DFT (r2SCAN) predicts that O8Pb3Sn (Immm, No. 71) has a shear modulus of 58 GPa and a Young's modulus of 154 GPa.
r2SCAN+rVV10 predicts that AcBiLi (P-6m2, No. 187) has an energy of formation of -0.92 eV/atom.
DFT (r2SCAN) predicts that GaNa6Nb3O24Si6 (P1, No. 1) has a net moment of 0.00 μB/atom.
DFT (r2SCAN) gives magnesium cobalt hydride (P4/nmm, No. 129) a net moment of 0.00 μB/atom.
DFT (r2SCAN) gives Cd3Th (P6_3/mmc, No. 194) a density of 9.51 g/cm³, an energy above competing phases of 3 meV/atom, a cohesive energy of 2.47 eV/atom and a states at Fermi level of 0.46 per eV per atom.
In experiments on PbTiO3 (P4mm), the ionisation energy is 6.9 eV (valence band maximum relative to vacuum). r2SCAN+rVV10 gives PTO(0001) (R-3, No. 148) an ionization energy of 4.74 eV.
hybrid DFT (HSE06) gives Ba5OSb3 (I4/mcm, No. 140) a theoretical band gap of 0.55 eV.
DFT (r2SCAN) predicts that the (111) surface of Sr2CaWO6 (P21/c) has a surface energy of 1.17 J/m2.
rev-vdW-DF2 gives NbTe5 (Cmcm, No. 63) an energy of formation of -0.20 eV/atom.
DFT (r2SCAN) gives O3SnTa (C2, No. 5) a density of 6.91 g/cm³, an energy above competing phases of 108 meV/atom and a cohesive energy of 6.31 eV/atom.
DFT (r2SCAN) predicts that Ho3O6V (R-3, No. 148) (remark: 4f moments left out; the magnetic order is undecided) has a net moment of 0.20 μB/atom.
an independent-particle absorption spectrum (r2SCAN+rVV10, shifted to HSE06's gap) predicts that AlCuS4Zn2 (I-42m, No. 121) has a theoretical height of the onset of absorption above the band gap of 0.13 eV, a birefringence at 589 nm of 0.007 and a refractive index at 589 nm of 2.42.
DFT (r2SCAN) predicts that LiO3Ru(0001) (R3c, No. 161) (remark: may be polar) has a surface energy of 1.34 J/m2.
DFT (r2SCAN) predicts that Hf2Na6O7 (P-1, No. 2) has a volume of 12.9 Å³/atom.
DFT (r2SCAN) gives Li2Si2SrZn2(01-12) (R-3m, No. 166) a surface energy of 0.60 J/m2.
r2SCAN+rVV10 gives Hg2Ge2AsP3 (C2) an energy of formation of 0.00 eV/atom.